Calculations on tetragonal Sc<sub>5</sub>SnS<sub>4</sub> (I4/m) with r2SCAN yield an absorption of a small sphere in water (400 to 700 nm) of 21 μm²/μm³ and an absorption of a small sphere in water (700 to 1350 nm) of 15 μm²/μm³.
Calculations on LaY2Se3 (Immm) with r2SCAN+rVV10 yield an absorption of a small sphere in water (400 to 700 nm) of 47 μm²/μm³ and an absorption of a small sphere in water (700 to 1350 nm) of 9.2 μm²/μm³.